DFT results

Crystal & Symmetry & System & Method & Remark & Energy per 41-atom cell above the magnetic state with local moments of up to 0.07 μB totaling 0.02 μB [eV] \\
\hline
CoSi2 & Fm-3m & freestanding [110]-oriented nanowire, 1.32 nm in diameter,, one 41-atom Co14Si27 unit per period, alternative magnetic configuration with atomic moments totaling 0.5 μB, the largest 0.33 μB & r2SCAN & magnetic here, unlike the bulk, perhaps spuriously; functionals differ widely on its moments; its moments gain little, and may vanish with more k-points & 0.006 \\